Computed values

PBEsol+DMFT predicts that perovskite LuNiO₃ (Pnma) ([010]–[100] shear strain: +4.5%) has a maximum PM-phase persistent d-shell moment of 0.704 Bohr magnetons, a max. instantaneous d moment of 1.397 Bohr magnetons and a quasiparticle mass enhancement of 2.940.
PBEsol+DMFT predicts that C₇Si₅V₂ (R3m) has a maximum PM-phase persistent d-shell moment of 0.312 Bohr magnetons, a max. instantaneous d moment of 1.714 Bohr magnetons and a quasiparticle mass enhancement of 1.231.
PBEsol+DMFT predicts that intermetallic FePtNi₄ (C2/m) ([001]–[010] shear strain: +1.8%) has a maximum PM-phase persistent d-shell moment of 2.590 Bohr magnetons and a max. instantaneous d moment of 2.804 Bohr magnetons.
PBEsol+DMFT gives Au₂CoO₂Se₂Sr₂ (I4/mmm) a maximum PM-phase persistent d-shell moment of 2.844 Bohr magnetons and a max. instantaneous d moment of 2.890 Bohr magnetons.
PBEsol+DMFT gives intermetallic Fe₄Pt₃Ag₂ (C2/m) a maximum PM-phase persistent d-shell moment of 2.693 Bohr magnetons and a max. instantaneous d moment of 2.859 Bohr magnetons.
PBEsol+DMFT predicts that the niobium nickel silicide NbNiSi (Pnma) has a maximum PM-phase persistent d-shell moment of 0.118 Bohr magnetons, a max. instantaneous d moment of 1.725 Bohr magnetons and a quasiparticle mass enhancement of 1.187.
PBEsol+DMFT gives intermetallic Fe₉Co₂Pt (P4/mmm) a maximum PM-phase persistent d-shell moment of 2.166 Bohr magnetons and a max. instantaneous d moment of 2.539 Bohr magnetons.
PBEsol+DMFT predicts that the ruthenium bismuth oxide RuBiO₃ (Pm3̄m) (in the CrBiO₃ lattice) has a maximum PM-phase persistent d-shell moment of 0.470 Bohr magnetons, a max. instantaneous d moment of 1.381 Bohr magnetons and a quasiparticle mass enhancement of 1.630.
PBEsol+DMFT gives the hafnium vanadium tin sulfide HfVSn₂S₈ (P3m1) (-0.5% isotropic strain within the (0001) plane) a maximum PM-phase persistent d-shell moment of 0.990 Bohr magnetons, a max. instantaneous d moment of 1.923 Bohr magnetons and a quasiparticle mass enhancement of 1.918.
PBEsol+DMFT predicts that intermetallic MnNi₅ (Cmmm) has a maximum PM-phase persistent d-shell moment of 3.371 Bohr magnetons and a max. instantaneous d moment of 3.568 Bohr magnetons.
PBEsol+DMFT gives intermetallic MnCu₄Al₅ (P4/mmm) (-2.25% (100) biaxial strain, out-of-plane dimension fixed) a maximum PM-phase persistent d-shell moment of 0.965 Bohr magnetons, a max. instantaneous d moment of 2.023 Bohr magnetons and a quasiparticle mass enhancement of 1.891.
PBEsol+DMFT predicts that Ti2F3Br3 (Amm2) has a maximum PM-phase persistent d-shell moment of 0.393 Bohr magnetons, a max. instantaneous d moment of 1.331 Bohr magnetons and a quasiparticle mass enhancement of 1.538.
PBEsol+DMFT predicts that intermetallic AgCo₄ (I4/m) (in the IrCo₄ lattice) has a maximum PM-phase persistent d-shell moment of 0.849 Bohr magnetons, a max. instantaneous d moment of 1.613 Bohr magnetons and a quasiparticle mass enhancement of 2.415.
PBEsol+DMFT gives Cr₂MnSe₆Si (R3) (+2% isotropic strain within the (0001) plane) a maximum PM-phase persistent d-shell moment of 4.383 Bohr magnetons and a max. instantaneous d moment of 4.436 Bohr magnetons.
PBEsol+DMFT predicts that MnCo2InN (P4/mmm) (+1.6% uniaxial strain along [001]) has a maximum PM-phase persistent d-shell moment of 2.786 Bohr magnetons and a max. instantaneous d moment of 3.117 Bohr magnetons.
PBEsol+DMFT predicts that NbS₂Se₂Sn (C2/m) ([010]–[001] shear strain: +4.5%) has a maximum PM-phase persistent d-shell moment of 0.205 Bohr magnetons, a max. instantaneous d moment of 1.683 Bohr magnetons and a quasiparticle mass enhancement of 1.138.